Computed values

When the (11-20) facet of magnesium silver germanide (Mg4Ag3Ge) [R-3m] (7.0 Å thick layer) is calculated with DFT-PBEsol (remark: doubtful), the N(E) within ~0.2 eV of EF is 0.287 states/eV per atom. When a neutral S vacancy (site 4 of 4) in a sheet of Hf3PtS8 (36-atom cell) is calculated with DFT-r2SCAN (remark: doubtful), the electron affinity (EA) is 5.01 eV.